Computed values

Compound; Case; Theory; Remark; Result
aqueous cleavage of the Si-Cl bond of Si(SiH3)3-Cl (a cluster model of silicon after a halogen's etch) by HO2⁻ (keeping its O-O bond); microsolvated by 3 extra waters, 1 mol/L etchant, associative route; ωB97M-V/SMD//B3LYP-D4; "this method missed its lab check; no saddle was found, so a constrained structure stands in for it"; electronic energy of the first transition state (Si-O bond formation) relative to the separated reactants -30.4 kJ/mol
In-Sb bond breaking by OH⁻(aq) in InSb modeled as an In(OH)2(H2O)-SbH2 cluster; 3 additional explicit water molecules, 1 M etchant, hydrolysis; ωB97M-V/SMD//B3LYP-D4; "this method missed its lab check; no saddle was found, so a constrained structure stands in for it; includes the metal's uptake of water; the metal may hold too few waters"; electronic energy of the first transition state relative to the separated reactants (In-O forms and In-Sb breaks) -5.8 kJ/mol
aqueous reaction between the OH⁻ anion and Si(SiH3)F2-H (a cluster analogue of silicon) that breaks the Si–H bond; microsolvated by 3 extra waters, 1 mol/L etchant, associative route; ωB97M-V/SMD//B3LYP-D4; "this method missed its lab check; no saddle was found, so a constrained structure stands in for it"; electronic energy ΔE of transition state 1 (hydrogen transfer and Si–O bond formation) referenced to the free reactants -18.2 kJ/mol
the aqueous cleavage of the Si-Si bond of Si(OSiH3)2(SiH3)-SiH3 (a cluster model of silicon under its native oxide) by F⁻; 3 further explicit waters, etchant at 1 mol/L, associative path; ωB97M-V/SMD//B3LYP-D4; "this method missed its lab check; no saddle was found, so a constrained structure stands in for it"; electronic energy of the first transition state (Si-F bond formation) relative to the separated reactants 14.7 kJ/mol
Ge-Sn bond breaking by HF2⁻(aq) in GeSn modeled as a GeH3-SnH3 cluster; 3 additional explicit water molecules, 1 M etchant, direct pathway without adduct formation; ωB97M-V/SMD//B3LYP-D4; "this method missed its lab check; no saddle was found, so a constrained structure stands in for it"; "electronic energy of the first transition state relative to the separated reactants (Ge-F forms and Ge-Sn breaks) 72.9 kJ/mol; relative electronic energy of TS2 (Ge–O bond forming, separated reactants = 0) 73.2 kJ/mol"
the aqueous oxidation of the Si-Si bond of Si(OSiH3)3-SiH3 (a cluster model of silicon under its native oxide) by HO2⁻; 3 further explicit waters, etchant at 1 mol/L, multistep oxidation; ωB97M-V/SMD//B3LYP-D4; "this method missed its lab check; no saddle was found, so a constrained structure stands in for it"; electronic energy of the first transition state (Si-O bond formation) relative to the separated reactants -26.3 kJ/mol
Ge-Si bond oxidation in an aqueous medium with HO2⁻ as the oxidant (SiGe represented by a GeHF2-SiH3 cluster); explicit solvation by 3 extra waters, 1 molar etchant, oxidation in more than one elementary step; ωB97M-V/SMD//B3LYP-D4; "this method missed its lab check; no saddle was found, so a constrained structure stands in for it"; electronic energy of the first transition state (Ge-O bond formation) relative to the separated reactants -28.4 kJ/mol
Ge–H cleavage of GeH(GeH3)2-H by OH⁻ (germanium cluster model, aqueous); no further explicit waters, etchant at 1 mol/L, direct path with no adduct; ωB97M-V/SMD//B3LYP-D4; "this method missed its lab check; no saddle was found, so a constrained structure stands in for it; with so few waters the separated reactants lie too high, so the etchant seems too reactive"; electronic energy of the first transition state relative to the separated reactants (Ge-O forms and Ge-H breaks) 54.8 kJ/mol
the aqueous cleavage of the Si-Br bond of Si(SiH3)3-Br (a cluster model of silicon after a halogen's etch) by water; 3 further explicit waters, in pure water, associative path; ωB97M-V/SMD//B3LYP-D4; "this method missed its lab check; no saddle was found, so a constrained structure stands in for it"; electronic energy of the first transition state (Si-O bond formation) relative to the separated reactants -17.9 kJ/mol
the aqueous cleavage of the Ge-Ge bond of GeF3-GeH3 (a cluster model of germanium) by OH⁻; 3 further explicit waters, etchant at 1 mol/L, associative path; ωB97M-V/SMD//B3LYP-D4; "this method missed its lab check; no saddle was found, so a constrained structure stands in for it"; electronic energy ΔE of transition state 1 (hydrogen transfer and Ge–O bond formation) referenced to the free reactants -24.6 kJ/mol
aqueous oxidation of the Si-H bond of Si(OSiH3)(SiH3)2-H (a cluster model of silicon's native oxide) by HO2⁻; explicit solvation by 3 extra waters, 1 molar etchant, oxidation in more than one elementary step; ωB97M-V/SMD//B3LYP-D4; "this method missed its lab check; no saddle was found, so a constrained structure stands in for it"; electronic energy of the first transition state (Si-O bond formation) relative to the separated reactants -34.7 kJ/mol
Si-Ge bond oxidation in an aqueous medium with HO2⁻ as the oxidant (SiGe represented by a SiF3-GeH3 cluster); explicit solvation by 3 extra waters, 1 molar etchant, oxidation in more than one elementary step; ωB97M-V/SMD//B3LYP-D4; "this method missed its lab check; no saddle was found, so a constrained structure stands in for it"; electronic energy of the first transition state (Si-O bond formation) relative to the separated reactants -25.6 kJ/mol
the aqueous cleavage of the Ge-Si bond of Ge(SiH3)2(OH)-SiH3 (a cluster model of SiGe) by OH⁻; 3 further explicit waters, etchant at 1 mol/L, direct path with no adduct; ωB97M-V/SMD//B3LYP-D4; "this method missed its lab check; no saddle was found, so a constrained structure stands in for it"; electronic energy of the first transition state relative to the separated reactants (Ge-O forms, Ge-Si breaks and H transfer) 21.3 kJ/mol
reaction of the F⁻ anion with Si(GeH3)2F–GeH3 (model compound for SiGe) that cleaves the Si–Ge linkage in water; microsolvated by 3 extra waters, 1 mol/L etchant, associative route; ωB97M-V/SMD//B3LYP-D4; "this method missed its lab check; no saddle was found, so a constrained structure stands in for it"; "electronic energy of the first transition state (Si-F bond formation) relative to the separated reactants -32.2 kJ/mol; ΔE_el(TS3, Si–O formation) vs. separated reactants -12.8 kJ/mol"
aqueous cleavage of the B-O bond of [B(OH)F2-OSiH3]⁻ (a cluster model of borosilicate glass) by F⁻; 1 M etchant, +3 explicit H2O, dissociative route; ωB97M-V/SMD//B3LYP-D4; "this method missed its lab check; no saddle was found, so a constrained structure stands in for it; continuum solvation is poor at so high a charge"; "electronic energy of the first transition state relative to the separated reactants (B-O breaks) 61.7 kJ/mol; relative electronic energy of TS2 (B–F bond forming, separated reactants = 0) 64.4 kJ/mol"
hydrolytic Si–N scission mediated by aqueous H2SO4 in a Si(NHSiH3)2F-NHSiH3 cluster representing silicon nitride; associative mechanism, 3 additional explicit waters, preformed etchant complex at 1 mol/L; ωB97M-V/SMD//B3LYP-D4; "this method missed its lab check; no saddle was found, so a constrained structure stands in for it"; electronic energy of the first transition state (Si-O bond formation) relative to the separated reactants -16.9 kJ/mol
the aqueous cleavage of the Si-Br bond of SiH3-Br by F⁻; 3 further explicit waters, etchant at 1 mol/L, associative path; ωB97M-V/SMD//B3LYP-D4; "this method missed its lab check; no saddle was found, so a constrained structure stands in for it"; "electronic energy of the first transition state (Si-F bond formation) relative to the separated reactants -18.5 kJ/mol; electronic energy of the second transition state (Si–Br bond breaking) with respect to the isolated reactants -71.3 kJ/mol"
Ge-Sn bond breaking by HF2⁻(aq) in GeSn modeled as a GeH2(OH)-SnH3 cluster; 3 additional explicit water molecules, 1 M etchant, direct pathway without adduct formation; ωB97M-V/SMD//B3LYP-D4; "this method missed its lab check; no saddle was found, so a constrained structure stands in for it"; electronic energy of the first transition state relative to the separated reactants (Ge-F forms and Ge-Sn breaks) 50.3 kJ/mol
water-induced Ge–Sn bond scission in aqueous GeH3-SnH3 (a molecular model of GeSn); direct pathway with no adduct intermediate, in pure water, 3 extra water molecules treated explicitly; ωB97M-V/SMD//B3LYP-D4; "this method missed its lab check; no saddle was found, so a constrained structure stands in for it; a structure keeps a stray imaginary mode"; electronic energy of the first transition state relative to the separated reactants (Ge-O forms and Ge-Sn breaks) 107.6 kJ/mol
aqueous oxidation of the Si-Si bond of SiH-Si under the dimer of a nine-atom cage cut from Si(100) and capped with H (a cluster model of silicon) by HO2⁻; explicit solvation by 3 extra waters, 1 molar etchant, oxidation in more than one elementary step; ωB97M-V/SMD//B3LYP-D4; "this method missed its lab check; the vibrations don't confirm a saddle"; electronic energy of the first transition state (Si-O bond formation) relative to the separated reactants -21.9 kJ/mol
Si-Ge bond breaking by NH2O⁻(aq) in SiGe modeled as a SiH2(GeH3)-GeH3 cluster; microsolvated by 3 extra waters, 1 mol/L etchant, associative route; ωB97M-V/SMD//B3LYP-D4; "this method missed its lab check; no saddle was found, so a constrained structure stands in for it"; electronic energy of the first transition state (Si-O bond formation) relative to the separated reactants -22.1 kJ/mol
aqueous cleavage of the Si-Br bond of Si(SiH3)3-Br (a cluster model of silicon after a halogen's etch) by water (helped by F⁻); microsolvated by 3 extra waters, 1 mol/L etchant, associative route; ωB97M-V/SMD//B3LYP-D4; "this method missed its lab check; no saddle was found, so a constrained structure stands in for it"; electronic energy of the first transition state (Si-O bond formation) relative to the separated reactants -29.8 kJ/mol
Ge-Sn bond breaking by OH⁻(aq) in GeSn modeled as a GeF3-SnH3 cluster; microsolvated by 3 extra waters, 1 mol/L etchant, associative route; ωB97M-V/SMD//B3LYP-D4; "this method missed its lab check; no saddle was found, so a constrained structure stands in for it"; electronic energy ΔE of transition state 1 (hydrogen transfer and Ge–O bond formation) referenced to the free reactants -24.9 kJ/mol
the aqueous cleavage of the Si-F bond of SiH2(SiH3)-F (a cluster model of silicon after a halogen's etch) by acid hydrolysis with H3O⁺; 3 further explicit waters, etchant at 1 mol/L, associative path; ωB97M-V/SMD//B3LYP-D4; "this method missed its lab check; no saddle was found, so a constrained structure stands in for it; probably too high, as the hydronium must stay beside the bond"; electronic energy of the first transition state (Si-O bond formation) relative to the separated reactants -3.9 kJ/mol
aqueous cleavage of the Si-Si bond of Si(OH)-Si at a corner of a ten-atom cage cut from silicon and capped with H, as on a (111) face (a cluster model of silicon) by water; associative mechanism, in pure water, 3 extra water molecules treated explicitly; ωB97M-V/SMD//B3LYP-D4; "this method missed its lab check; the vibrations don't confirm a saddle"; "electronic energy ΔE of transition state 1 (hydrogen transfer and Si–O bond formation) referenced to the free reactants 48.1 kJ/mol; TS2 electronic energy referenced to the free reactants (Si-Si bond-breaking step) 53.3 kJ/mol"
aqueous cleavage of the Ge-Ge bond of GeH2(GeH3)-GeH3 (a cluster model of germanium) by HO2⁻ (keeping its O-O bond); 3 additional explicit water molecules, 1 M etchant, direct pathway without adduct formation; ωB97M-V/SMD//B3LYP-D4; "this method missed its lab check; no saddle was found, so a constrained structure stands in for it; a structure keeps a stray imaginary mode"; electronic energy of the first transition state relative to the separated reactants (Ge-O forms and Ge-Ge breaks) 42.3 kJ/mol
the aqueous cleavage of the Ge-O bond of GeH(GeH3)2-OH (a cluster model of germanium) by H3PO4; 3 further explicit waters, etchant at 1 mol/L, associative path; ωB97M-V/SMD//B3LYP-D4; "this method missed its lab check; no saddle was found, so a constrained structure stands in for it"; "electronic energy of the first transition state (Ge-O bond formation) relative to the separated reactants -9.0 kJ/mol; electronic energy of the second transition state (Ge–O bond breaking) with respect to the isolated reactants -41.4 kJ/mol"
Si-O bond breaking by OH⁻(aq) in SiO2 modeled as a SiF3-OSiH3 cluster; microsolvated by 3 extra waters, 1 mol/L etchant, associative route; ωB97M-V/SMD//B3LYP-D4; "this method missed its lab check; no saddle was found, so a constrained structure stands in for it"; electronic energy ΔE of transition state 1 (hydrogen transfer and Si–O bond formation) referenced to the free reactants -24.8 kJ/mol
aqueous cleavage of the Si-O bond of SiF2-O in the ring SiF2O(SiH2O) (a cluster model of strained SiO2) by water; associative mechanism, in pure water, 3 extra water molecules treated explicitly; ωB97M-V/SMD//B3LYP-D4; "this method missed its lab check; no saddle was found, so a constrained structure stands in for it"; electronic energy of the first transition state (Si-O bond formation) relative to the separated reactants -17.0 kJ/mol
Si-O bond breaking by OH⁻(aq) in SiO2 modeled as a SiF3-OSi(OH)2F cluster; microsolvated by 3 extra waters, 1 mol/L etchant, associative route; ωB97M-V/SMD//B3LYP-D4; "this method missed its lab check; the vibrations don't confirm a saddle"; electronic energy of the first transition state (Si-O bond formation) relative to the separated reactants -115.1 kJ/mol
splitting in aqueous solution, by the F⁻ anion with the NH4⁺ cation, of the Si–N bond in the SiF3-N(SiH3)2 cluster used to model silicon nitride; associative mechanism, 3 additional explicit waters, preformed etchant complex at 1 mol/L; ωB97M-V/SMD//B3LYP-D4; "this method missed its lab check; no saddle was found, so a constrained structure stands in for it"; electronic energy of the first transition state (Si-F bond formation) relative to the separated reactants -30.4 kJ/mol
aqueous cleavage of the Si-Si bond of SiH-Si under the dimer of a nine-atom cage cut from Si(100) and capped with H (a cluster model of silicon) by HF; 3 additional explicit water molecules, 1 M etchant, direct pathway without adduct formation; ωB97M-V/SMD//B3LYP-D4; "this method missed its lab check; no saddle was found, so a constrained structure stands in for it"; electronic energy of the first transition state relative to the separated reactants (Si-F forms, Si-Si breaks and 2 H transfers) 67.3 kJ/mol